DFT results

GGA-PBEsol predicts that LiLa2TaO6 (space group P21/c) (-1% biaxial strain in the (001) plane) (remark: doubtful) has an electron band mass of 2.20 m0. GGA-PBEsol gives ordered ZnS0.5Te0.5 (space group #156) (remark: doubtful: the gap is so narrow that the bands may be inverted) an electron band mass of 0.12 m0.